evGW@r²SCAN gives MgCdZn4O6 (space group P3, no. 143) ((0001)-plane biaxial strain: -1.5%) a calculated band gap of 3.3 eV.

DFT-HSE06 predicts that W2TiTe6 (space group P-6m2) (remark: doubtful: it includes the strain energy of another functional's geometry) has an enthalpy of formation of -0.3 eV per atom.

MACE-MPA-0 (machine-learned potential) gives Pb2ScBiO6 (space group R-3) an enthalpy of formation of -1.8 eV per atom.

rev-vdW-DF2 predicts that Hf4PbSe8Te2 (space group P3m1, no. 156) has an electronic DOS in a window of about ±0.4 eV centered on the Fermi energy of 0.233 states/eV per atom.

DFT-PBEsol gives YCuSTe (space group R-3m, no. 166) a hole effective mass m_h* harmonically averaged over directions of 0.450 m_0.

MACE-MPA-0 (machine-learned potential) predicts that B4NPAs2 (space group P-4m2, no. 115) (remark: doubtful: it relaxed to a cell whose proportions differ from the given one's by over 8%) has a wavenumber of the lowest-lying optical phonon at the Brillouin zone centre (negative if imaginary) of 151.5 1/cm.

PET-OMat-S (machine-learned potential) gives La2YBiTe2 (space group Imm2) (+2.4% uniaxial strain along [001]) an average volume per atom of 34 Å^3/atom.

DFT-HSE06 predicts that MnAu2Ga (space group Pmmm) has a calculated band gap of 0.0 eV.